Task: estimate the PBEsol result for TaRu2CrN4 (space group R3m).
Answer: volume 9.7 Å³ per atom

Q: What does r²SCAN give for a sheet of Ge2S3Te?
A: The calculated band gap is 0.00 eV.

Q: What does MACE-MPA-0 (machine-learned potential) give for Co2NiTi (space group P4/mmm) (under an applied pressure of 2.5 GPa)?
A: The volume is 11.6 Å³ per atom.

Task: estimate the PET-OMat-S (machine-learned potential) result for Pt2Ru5Si2Ge2 (space group P3m1).
Answer: volume 15.1 Å³ per atom

Task: estimate the SevenNet-0 (machine-learned potential) result for RuBaF6 (space group R-3m).
Answer: shear modulus (Hill average) 12.99 GPa, Young's modulus (Hill average) 35.52 GPa, elastic constant C11 61.50 GPa, elastic constant C12 41.39 GPa, elastic constant C13 27.77 GPa and elastic constant C33 86.78 GPa

Task: estimate the PET-OMat-S (machine-learned potential) result for Ca3BaS4 (space group Cmmm) (Imma ordering).
Answer: volume 26.0 Å³ per atom

Q: What does rev-vdW-DF2 give for BiSb2Te4 (space group R-3m)?
A: The formation energy is -0.10 eV per atom.

Task: estimate the SOGGA11-X result for IrNaCs2O6 (space group Fm-3m).
Answer: calculated band gap 3.19 eV

Task: estimate the r²SCAN result for manganese(III) sulfide (space group R-3c).
Answer: density of states within about 0.2 eV of the Fermi level 0.471 states/eV per atom and largest spin moment on one atom 2.927 μB

Q: What does r²SCAN give for CoNiAgCu (space group Pmm2)?
A: The density of states within about 0.2 eV of the Fermi level is 0.667 states/eV per atom, the mean Fermi velocity is 3.871 10⁵ m/s, the spin polarisation near the Fermi level is -58.45 %, the shear modulus (Hill average) is 49.57 GPa, the Young's modulus (Hill average) is 134.2 GPa and the largest spin moment on one atom is 2.090 μB.

Task: estimate the PBEsol result for Sn2CdBa2O7 (space group I4/mmm) (under an applied pressure of 10 GPa).
Answer: calculated smallest direct gap 2.429 eV

Task: estimate the MACE-MPA-0+D3(BJ) (machine-learned potential) result for Tl4Ga3InSe8 (space group P3m1) (biaxially strained by +0.5% in the (0001) plane).
Answer: energy relative to the unstrained cell 0.326 meV/atom and mean in-plane stress, positive in tension 0.365 GPa

Task: estimate the r²SCAN result for Sn3PbTe4 (space group Pm-3m).
Answer: volume 33.0 Å³ per atom

Task: estimate the HSE06 result for BiBaSe2F (space group P4/nmm) (uniaxial ε_[110] = +1.5%, ε_⊥ = 0) (remark: doubtful: two programs disagree under PBEsol).
Answer: hole mass (harmonic mean over directions) 0.252 m_e

Q: What does PBEsol+DMFT give for fcc iron (-0.5% axial strain in the [110] direction)?
A: The largest lasting moment of a d shell in the paramagnet is 1.798 μB, the largest instantaneous moment of a d shell is 2.411 μB and the mass enhancement of the quasiparticles is 4.491.

Q: What does HSE06 give for Na2LiMnH6 (space group P-3m1)?
A: The volume is 11.4 Å³ per atom.